MACE-MPA-0 (machine-learned potential) run on TiIn2 (space group Cmmm) finished: bulk elastic modulus = 79 GPa
MACE-MPA-0 (machine-learned potential) run on CaBiO3 (space group R-3, No. 148) finished: bulk elastic modulus = 106 GPa
MACE-MPA-0 (machine-learned potential) run on Co2Pt2NiAl (space group C2/m, No. 12) finished: bulk elastic modulus = 209 GPa
PET-MAD-S 1.6 (machine-learned potential) run on Y6SbTe3S2 (space group C2/m, No. 12) finished: bulk elastic modulus = 66 GPa
PET-OMat-S (machine-learned potential) run on LaCuNiGe2 (space group I-4m2, No. 119) finished: bulk elastic modulus = 99 GPa
r²SCAN run on RbLiZnSe2 (space group I-4m2, No. 119) finished: bulk elastic modulus = 29 GPa
MACE-MPA-0 (machine-learned potential) run on Mg2SnGeN4 (space group Pc) finished: bulk elastic modulus = 130 GPa
SevenNet-0 (machine-learned potential) run on SnPbGe4Si10 (space group Amm2, No. 38) finished: bulk elastic modulus = 70 GPa
PBEsol run on La4CoBi2 (space group I4/mmm, No. 139) finished: bulk elastic modulus = 55 GPa
SevenNet-0 (machine-learned potential) run on Pd3InSn (space group C2/m, No. 12) finished: bulk elastic modulus = 118 GPa
PBEsol run on ScTaO4 (space group P21) finished: bulk elastic modulus = 202 GPa
PBEsol run on Ni6Cu3Sn2Sb (space group P-3m1) finished: bulk elastic modulus = 173 GPa
PET-OMat-S (machine-learned potential) run on RuFeIr3 (space group C2/m) finished: bulk elastic modulus = 120 GPa
PET-OMAD-S+D3(BJ) (machine-learned potential) run on Na3Ba2CaSb2Bi (space group Amm2) finished: bulk elastic modulus = 32 GPa
PBEsol run on Mn5ZnGa2 (space group I4/mmm, No. 139) (remark: doubtful) finished: bulk elastic modulus = 150 GPa
SevenNet-0 (machine-learned potential) run on Ba2CaScTi2O9 (space group P-3m1) finished: bulk elastic modulus = 143 GPa